Calculated properties

When the Ne + Fe system (two neutral atoms in free space) (energetically lowest electronic state obtained) is calculated with scalar-relativistic r²SCAN, the HOMO eigenvalue at an interatomic distance of 2.8 Å is -4.37 eV. When the K + Mo system (two neutral atoms in free space) (energetically lowest electronic state obtained) is calculated with scalar-relativistic r²SCAN, the HOMO eigenvalue at an interatomic distance of 1.2 Å is -4.39 eV, the HOMO eigenvalue at an interatomic distance of 1.3 Å is -3.65 eV, the HOMO eigenvalue at an interatomic distance of 1.4 Å is -3.12 eV, the HOMO eigenvalue at an interatomic distance of 1.5 Å is -3.01 eV, the HOMO eigenvalue at an interatomic distance of 1.6 Å is -2.87 eV and the HOMO eigenvalue at an interatomic distance of 1.8 Å is -3.04 eV. When the Pd + La system (two neutral atoms in free space) (energetically lowest electronic state obtained) is calculated with scalar-relativistic r²SCAN, the HOMO eigenvalue at an interatomic distance of 0.35 Å is -2.01 eV, the HOMO eigenvalue at an interatomic distance of 0.4 Å is -2.40 eV, the HOMO eigenvalue at an interatomic distance of 0.45 Å is -4.45 eV, the HOMO eigenvalue at an interatomic distance of 0.5 Å is -5.49 eV, the HOMO eigenvalue at an interatomic distance of 0.6 Å is -4.51 eV and the HOMO eigenvalue at an interatomic distance of 0.7 Å is -3.87 eV. When the Ne + As system (two neutral atoms in free space) (energetically lowest electronic state obtained) is calculated with scalar-relativistic r²SCAN, the HOMO eigenvalue at an interatomic distance of 2.8 Å is -6.07 eV, the HOMO eigenvalue at an interatomic distance of 3 Å is -6.17 eV and the HOMO eigenvalue at an interatomic distance of 3.25 Å is -6.25 eV. When an isolated pair of neutral C and Tl atoms (lowest electronic state found) is calculated with scalar-relativistic r²SCAN, the HOMO eigenvalue at an interatomic distance of 0.2 Å is -2.53 eV, the HOMO eigenvalue at an interatomic distance of 0.25 Å is -2.59 eV, the HOMO eigenvalue at an interatomic distance of 0.3 Å is -3.68 eV, the HOMO eigenvalue at an interatomic distance of 0.35 Å is -4.84 eV, the HOMO eigenvalue at an interatomic distance of 0.4 Å is -5.49 eV and the HOMO eigenvalue at an interatomic distance of 0.45 Å is -6.55 eV. We ran scalar-relativistic r²SCAN on the Ne + Te system (two neutral atoms in free space) (energetically lowest electronic state obtained) and found that its HOMO eigenvalue at an interatomic distance of 0.5 Å is -4.58 eV, its HOMO eigenvalue at an interatomic distance of 0.6 Å is -4.39 eV, its HOMO eigenvalue at an interatomic distance of 0.7 Å is -4.34 eV, its HOMO eigenvalue at an interatomic distance of 0.8 Å is -5.13 eV, its HOMO eigenvalue at an interatomic distance of 0.9 Å is -5.61 eV and its HOMO eigenvalue at an interatomic distance of 1 Å is -5.20 eV. When the Na + Y system (two neutral atoms in free space) (energetically lowest electronic state obtained) is calculated with scalar-relativistic r²SCAN, the HOMO eigenvalue at an interatomic distance of 0.5 Å is -3.61 eV, the HOMO eigenvalue at an interatomic distance of 0.6 Å is -3.11 eV, the HOMO eigenvalue at an interatomic distance of 0.7 Å is -2.80 eV, the HOMO eigenvalue at an interatomic distance of 0.8 Å is -3.96 eV, the HOMO eigenvalue at an interatomic distance of 0.9 Å is -4.01 eV and the HOMO eigenvalue at an interatomic distance of 1 Å is -3.76 eV. When the P + Hg system (two neutral atoms in free space) (energetically lowest electronic state obtained) is calculated with scalar-relativistic r²SCAN, the HOMO eigenvalue at an interatomic distance of 1.2 Å is -5.46 eV, the HOMO eigenvalue at an interatomic distance of 1.3 Å is -5.32 eV, the HOMO eigenvalue at an interatomic distance of 1.4 Å is -5.23 eV, the HOMO eigenvalue at an interatomic distance of 1.5 Å is -5.16 eV, the HOMO eigenvalue at an interatomic distance of 1.6 Å is -5.09 eV and the HOMO eigenvalue at an interatomic distance of 1.8 Å is -4.96 eV. We ran scalar-relativistic r²SCAN on the Kr + Hf system (two neutral atoms in free space) (energetically lowest electronic state obtained) and found that its HOMO eigenvalue at an interatomic distance of 0.35 Å is -2.89 eV, its HOMO eigenvalue at an interatomic distance of 0.4 Å is -2.80 eV, its HOMO eigenvalue at an interatomic distance of 0.45 Å is -3.09 eV, its HOMO eigenvalue at an interatomic distance of 0.5 Å is -3.20 eV, its HOMO eigenvalue at an interatomic distance of 0.6 Å is -3.71 eV and its HOMO eigenvalue at an interatomic distance of 0.7 Å is -3.76 eV. When an isolated pair of neutral H and Fe atoms (lowest electronic state found) is calculated with scalar-relativistic r²SCAN, the HOMO eigenvalue at an interatomic distance of 0.05 Å is -3.56 eV, the HOMO eigenvalue at an interatomic distance of 0.07 Å is -3.42 eV, the HOMO eigenvalue at an interatomic distance of 0.1 Å is -3.15 eV, the HOMO eigenvalue at an interatomic distance of 0.125 Å is -3.31 eV, the HOMO eigenvalue at an interatomic distance of 0.15 Å is -3.34 eV and the HOMO eigenvalue at an interatomic distance of 0.2 Å is -3.45 eV. We ran scalar-relativistic r²SCAN on the Y + Re system (two neutral atoms in free space) (energetically lowest electronic state obtained) and found that its HOMO eigenvalue at an interatomic distance of 0.35 Å is -3.79 eV, its HOMO eigenvalue at an interatomic distance of 0.4 Å is -3.53 eV, its HOMO eigenvalue at an interatomic distance of 0.45 Å is -3.75 eV, its HOMO eigenvalue at an interatomic distance of 0.5 Å is -4.24 eV, its HOMO eigenvalue at an interatomic distance of 0.6 Å is -3.85 eV and its HOMO eigenvalue at an interatomic distance of 0.7 Å is -3.96 eV. When an isolated pair of neutral F and Te atoms (lowest electronic state found) is calculated with scalar-relativistic r²SCAN, the HOMO eigenvalue at an interatomic distance of 1.8 Å is -5.42 eV. We ran scalar-relativistic r²SCAN on the Ru + Bi system (two neutral atoms in free space) (energetically lowest electronic state obtained) and found that its HOMO eigenvalue at an interatomic distance of 0.9 Å is -4.20 eV, its HOMO eigenvalue at an interatomic distance of 1 Å is -5.24 eV, its HOMO eigenvalue at an interatomic distance of 1.1 Å is -5.41 eV, its HOMO eigenvalue at an interatomic distance of 1.2 Å is -4.98 eV, its HOMO eigenvalue at an interatomic distance of 1.3 Å is -4.47 eV and its HOMO eigenvalue at an interatomic distance of 1.4 Å is -3.88 eV. We ran scalar-relativistic r²SCAN on the Br + Bi system (two neutral atoms in free space) (energetically lowest electronic state obtained) and found that its HOMO eigenvalue at an interatomic distance of 0.8 Å is -3.23 eV, its HOMO eigenvalue at an interatomic distance of 0.9 Å is -3.18 eV, its HOMO eigenvalue at an interatomic distance of 1 Å is -3.27 eV, its HOMO eigenvalue at an interatomic distance of 1.1 Å is -3.42 eV, its HOMO eigenvalue at an interatomic distance of 1.2 Å is -3.56 eV and its HOMO eigenvalue at an interatomic distance of 1.3 Å is -3.68 eV. We ran scalar-relativistic r²SCAN on the Ru + Au system (two neutral atoms in free space) (energetically lowest electronic state obtained) and found that its HOMO eigenvalue at an interatomic distance of 0.9 Å is -4.76 eV, its HOMO eigenvalue at an interatomic distance of 1 Å is -4.90 eV, its HOMO eigenvalue at an interatomic distance of 1.1 Å is -5.07 eV, its HOMO eigenvalue at an interatomic distance of 1.2 Å is -4.95 eV, its HOMO eigenvalue at an interatomic distance of 1.3 Å is -4.41 eV and its HOMO eigenvalue at an interatomic distance of 1.4 Å is -4.32 eV. When an isolated pair of neutral K and Ni atoms (lowest electronic state found) is calculated with scalar-relativistic r²SCAN, the HOMO eigenvalue at an interatomic distance of 0.5 Å is -2.89 eV, the HOMO eigenvalue at an interatomic distance of 0.6 Å is -2.34 eV, the HOMO eigenvalue at an interatomic distance of 0.7 Å is -2.78 eV, the HOMO eigenvalue at an interatomic distance of 0.8 Å is -3.19 eV, the HOMO eigenvalue at an interatomic distance of 0.9 Å is -3.42 eV and the HOMO eigenvalue at an interatomic distance of 1 Å is -3.46 eV. We ran scalar-relativistic r²SCAN on the Be + Re system (two neutral atoms in free space) (energetically lowest electronic state obtained) and found that its HOMO eigenvalue at an interatomic distance of 0.45 Å is -4.85 eV, its HOMO eigenvalue at an interatomic distance of 0.5 Å is -4.42 eV, its HOMO eigenvalue at an interatomic distance of 0.6 Å is -3.90 eV, its HOMO eigenvalue at an interatomic distance of 0.7 Å is -3.65 eV, its HOMO eigenvalue at an interatomic distance of 0.8 Å is -3.55 eV and its HOMO eigenvalue at an interatomic distance of 0.9 Å is -3.53 eV. When the Mg + Au system (two neutral atoms in free space) (energetically lowest electronic state obtained) is calculated with scalar-relativistic r²SCAN, the HOMO eigenvalue at an interatomic distance of 2 Å is -4.24 eV and the HOMO eigenvalue at an interatomic distance of 2.2 Å is -4.40 eV. When an isolated pair of neutral Nb and Hg atoms (lowest electronic state found) is calculated with scalar-relativistic r²SCAN, the HOMO eigenvalue at an interatomic distance of 2.4 Å is -3.57 eV, the HOMO eigenvalue at an interatomic distance of 2.6 Å is -3.58 eV and the HOMO eigenvalue at an interatomic distance of 2.8 Å is -3.59 eV. When an isolated pair of neutral Rb and Hg atoms (lowest electronic state found) is calculated with scalar-relativistic r²SCAN, the HOMO eigenvalue at an interatomic distance of 0.8 Å is -2.78 eV, the HOMO eigenvalue at an interatomic distance of 0.9 Å is -2.60 eV, the HOMO eigenvalue at an interatomic distance of 1 Å is -2.57 eV, the HOMO eigenvalue at an interatomic distance of 1.1 Å is -2.60 eV, the HOMO eigenvalue at an interatomic distance of 1.2 Å is -2.61 eV and the HOMO eigenvalue at an interatomic distance of 1.3 Å is -2.58 eV. When an isolated system of two neutral magnesium atoms (energetically lowest electronic state obtained) is calculated with scalar-relativistic r²SCAN, the HOMO eigenvalue at an interatomic distance of 0.1 Å is -1.32 eV, the HOMO eigenvalue at an interatomic distance of 0.125 Å is -2.49 eV, the HOMO eigenvalue at an interatomic distance of 0.15 Å is -4.88 eV, the HOMO eigenvalue at an interatomic distance of 0.2 Å is -11.19 eV, the HOMO eigenvalue at an interatomic distance of 0.25 Å is -10.11 eV and the HOMO eigenvalue at an interatomic distance of 0.3 Å is -9.07 eV. We ran scalar-relativistic r²SCAN on an isolated pair of neutral Ca and Mo atoms (lowest electronic state found) and found that its HOMO eigenvalue at an interatomic distance of 2 Å is -3.59 eV, its HOMO eigenvalue at an interatomic distance of 2.2 Å is -3.32 eV, its HOMO eigenvalue at an interatomic distance of 2.4 Å is -2.86 eV, its HOMO eigenvalue at an interatomic distance of 2.6 Å is -3.28 eV and its HOMO eigenvalue at an interatomic distance of 2.8 Å is -3.35 eV. When the Cr + Sr system (two neutral atoms in free space) (energetically lowest electronic state obtained) is calculated with scalar-relativistic r²SCAN, the HOMO eigenvalue at an interatomic distance of 2 Å is -2.69 eV, the HOMO eigenvalue at an interatomic distance of 2.2 Å is -2.39 eV, the HOMO eigenvalue at an interatomic distance of 2.4 Å is -3.15 eV, the HOMO eigenvalue at an interatomic distance of 2.6 Å is -3.17 eV and the HOMO eigenvalue at an interatomic distance of 2.8 Å is -3.21 eV. We ran scalar-relativistic r²SCAN on the Ar + Tc system (two neutral atoms in free space) (energetically lowest electronic state obtained) and found that its HOMO eigenvalue at an interatomic distance of 1.2 Å is -4.81 eV, its HOMO eigenvalue at an interatomic distance of 1.3 Å is -4.82 eV, its HOMO eigenvalue at an interatomic distance of 1.4 Å is -4.42 eV, its HOMO eigenvalue at an interatomic distance of 1.5 Å is -3.99 eV, its HOMO eigenvalue at an interatomic distance of 1.6 Å is -3.68 eV and its HOMO eigenvalue at an interatomic distance of 1.8 Å is -3.26 eV. When the O + Hf system (two neutral atoms in free space) (energetically lowest electronic state obtained) is calculated with scalar-relativistic r²SCAN, the HOMO eigenvalue at an interatomic distance of 0.2 Å is -6.07 eV, the HOMO eigenvalue at an interatomic distance of 0.25 Å is -5.94 eV, the HOMO eigenvalue at an interatomic distance of 0.3 Å is -4.74 eV, the HOMO eigenvalue at an interatomic distance of 0.35 Å is -3.26 eV, the HOMO eigenvalue at an interatomic distance of 0.4 Å is -3.87 eV and the HOMO eigenvalue at an interatomic distance of 0.45 Å is -3.83 eV. We ran scalar-relativistic r²SCAN on the Rb + Pd system (two neutral atoms in free space) (energetically lowest electronic state obtained) and found that its HOMO eigenvalue at an interatomic distance of 1.3 Å is -3.04 eV, its HOMO eigenvalue at an interatomic distance of 1.4 Å is -3.02 eV, its HOMO eigenvalue at an interatomic distance of 1.5 Å is -2.99 eV, its HOMO eigenvalue at an interatomic distance of 1.6 Å is -2.98 eV, its HOMO eigenvalue at an interatomic distance of 1.8 Å is -2.99 eV and its HOMO eigenvalue at an interatomic distance of 2 Å is -3.05 eV. We ran scalar-relativistic r²SCAN on an isolated pair of neutral Si and Ge atoms (lowest electronic state found) and found that its HOMO eigenvalue at an interatomic distance of 1.1 Å is -7.57 eV, its HOMO eigenvalue at an interatomic distance of 1.2 Å is -7.25 eV, its HOMO eigenvalue at an interatomic distance of 1.3 Å is -6.94 eV, its HOMO eigenvalue at an interatomic distance of 1.4 Å is -6.64 eV, its HOMO eigenvalue at an interatomic distance of 1.5 Å is -6.38 eV and its HOMO eigenvalue at an interatomic distance of 1.6 Å is -6.15 eV. We ran scalar-relativistic r²SCAN on an isolated pair of neutral Pd atoms (lowest electronic state found) and found that its HOMO eigenvalue at an interatomic distance of 1.4 Å is -4.21 eV, its HOMO eigenvalue at an interatomic distance of 1.5 Å is -3.96 eV, its HOMO eigenvalue at an interatomic distance of 1.6 Å is -4.37 eV, its HOMO eigenvalue at an interatomic distance of 1.8 Å is -4.83 eV, its HOMO eigenvalue at an interatomic distance of 2 Å is -5.27 eV and its HOMO eigenvalue at an interatomic distance of 2.2 Å is -4.52 eV.